At the PBEsol ΔSCF on r2SCAN+rVV10 geometries level, a surface Hf atom (bonded to 6 O, and to F of the adsorbate; 1.1 Å below the adsorbate-free surface's top heavy atom) beside intact adsorbed hexafluoroacetylacetone (enol) on pristine monoclinic HfO₂(-111) (adsorption density 0.76 nm⁻²) (remark: its lab check passed, but had no case like this; its calibration, in a metal, may not carry over; at best metastable, as a reacted form is lower; less sure for a transition metal in a compound) shows a binding energy Eb of the hafnium 4f7/2 level with respect to the vacuum level of the surface without adsorbates (calibrated to one measured line) of 21.38 eV. At the HSE06 ΔSCF on r2SCAN+rVV10 geometries level, a Hf atom (in Cl3H2HfO3Zr; bonded to 3 O, and to 2 O of the surface) of the adsorbed product of the step Hf-O-H* + ZrCl4 → Hf-O-ZrCl3* + HCl (earlier: HfCl4 binds at O-H and loses Cl as HCl, then H2O replaces the grafted group's Cl with OH, releasing HCl (three times)) on α-cristobalite SiO₂(101) slab with single (Q3) silanols at a coverage of 4.9 nm⁻² (adsorption density 0.61 nm⁻²) (remark: its lab check passed, but had no case like this; its calibration, in a metal, may not carry over; the product may have lower forms; less sure for a transition metal in a compound) shows a binding energy Eb of the hafnium 4f7/2 level with respect to the vacuum level of the surface without adsorbates (calibrated to one measured line) of 23.14 eV.